DFT results

Mg6SeTe5 in Cmmm, +1.6% biaxial strain in the (001) plane / LDA / calculated band gap Eg: 0.25 eV
SnMnCl6 in R3 / HSE / largest atomic spin magnetic moment: 4.545 μB